First-principles data

Crystal  Case  Theory  Remark  Result
amorphous GaZnO_x (Ga/Zn = 1/5)  Zn atom (bonded to 4 O; 3.65 Å from the defect) at interstitial H (charge -1; as H on metal; nearest metals Zn at 1.6 Å, Zn at 1.7 Å, Zn at 3.1 Å, Zn at 3.5 Å and Ga at 3.5 Å)  r²SCAN  such values missed their lab check; a learned potential made the glass; usually not the lowest form at this charge; includes a lasting rearrangement of the glass  nuclear quadrupole coupling constant C_Q of ⁶⁷Zn 17.2 MHz; EFG asymmetry parameter η 0.74
amorphous InZnO_x (In/Zn = 2/1)  Zn atom (bonded to 4 O; 2.94 Å from the defect) at an O vacancy holding two H (charge 0; as two H on metals; the missing O was bonded to 1 In and 2 Zn; nearest metals Zn at 2.0 Å, In at 2.1 Å, Zn at 2.3 Å, In at 3.4 Å and In at 3.4 Å)  LAK on r2SCAN geometries  such values missed their lab check; a learned potential made the glass  nuclear quadrupole coupling constant C_Q of ⁶⁷Zn 16.5 MHz
amorphous Ga-Zn oxide (Ga:Zn = 1:1)  Zn atom (bonded to 4 O; 3.92 Å from the defect) at an O vacancy holding one H (charge -1; as H on metal; the missing O was bonded to 1 Ga and 3 Zn; nearest metals Zn at 1.7 Å, Zn at 1.9 Å, Ga at 2.2 Å, Zn at 2.6 Å and Ga at 3.2 Å)  LAK on r2SCAN geometries  such values missed their lab check; a learned potential made the glass; metals trap two of the electrons  nuclear quadrupole coupling constant C_Q of ⁶⁷Zn 29.4 MHz
amorphous InZnO_x (In/Zn = 1/3)  Zn atom (bonded to 4 O; 3.54 Å from the defect) at an O vacancy holding one H (charge +1; as H on metal; the missing O was bonded to 1 In and 3 Zn; nearest metals Zn at 2.0 Å, Zn at 2.1 Å, In at 2.4 Å, Zn at 2.8 Å and Zn at 3.4 Å)  HSE06 on r2SCAN geometries  such values missed their lab check; a learned potential made the glass  nuclear quadrupole coupling constant C_Q of ⁶⁷Zn 23.2 MHz
amorphous InZnO_x (In/Zn = 1/2)  Zn atom (bonded to 4 O; 3.07 Å from the defect) at interstitial H (charge -1; as a hydroxyl; nearest metals Zn at 2.2 Å, In at 2.5 Å, Zn at 2.5 Å, Zn at 2.6 Å and Zn at 2.7 Å)  LAK on r2SCAN geometries  such values missed their lab check; a learned potential made the glass; it may ionize in a larger cell; metals trap two of the electrons, and in HSE06 such forms are almost never as stable as charge +1; includes a lasting rearrangement of the glass  nuclear quadrupole coupling constant C_Q of ⁶⁷Zn -16.3 MHz
amorphous Ga-Zn oxide (Ga:Zn = 1:2)  Zn atom (bonded to 4 O; 3.82 Å from the defect) at interstitial H (charge -1; as a hydroxyl; nearest metals Ga at 2.4 Å, Zn at 2.5 Å, Zn at 2.5 Å, Zn at 2.7 Å and Zn at 2.7 Å)  HSE06 on r2SCAN geometries  such values missed their lab check; a learned potential made the glass; metals trap two of the electrons, and in HSE06 such forms are almost never as stable as charge +1; includes a lasting rearrangement of the glass  nuclear quadrupole coupling constant C_Q of ⁶⁷Zn -17.0 MHz
amorphous mixed oxide of indium, gallium and zinc in the atomic proportions 2:1:3  Zn atom (bonded to 4 O at 1.93 to 2.01 Å), no defects, quench #3  LAK on r2SCAN geometries  such values missed their lab check; a learned potential made the glass  nuclear quadrupole coupling constant C_Q of ⁶⁷Zn 25.3 MHz
amorphous GaZnO_x (Ga/Zn = 2/1)  Zn atom (bonded to 4 O at 1.97 to 1.98 Å), no defects, quench #8  r2SCAN with semicore states  such values missed their lab check; a learned potential made the glass  nuclear quadrupole coupling constant C_Q of ⁶⁷Zn -10.4 MHz